- LiNbO2 in P63/mmc, Ru substituting for Nb, 1 in 8: r2SCAN-L (remark: doubtful: it includes the strain energy of another functional's geometry) substitution energy 5.19 eV
- TiAl2 in C2/m, Cd incorporated on the Ti sublattice (Cd_Ti), sublattice concentration 1/18: HSE06 hybrid DFT substitution energy 2.54 eV